- OH-containing amorphous SiO2 (OH/Si molar ratio 1/6, cell composition Si36O75H6), reaction Si-OH + HCl → Si-Cl + H2O of one molecule with one Si-OH bond, at one 1.62 Å bond picked for a low product, with the attacked Si bonded to 4 O, and the leaving O to 1 H and 1 Si at an angle of 124° to the bond, in the product: r²SCAN+rVV10 (remark: the glass is a bond-switching model) Si–Cl distance (attacked atom to the molecule's Cl) 2.03 angstrom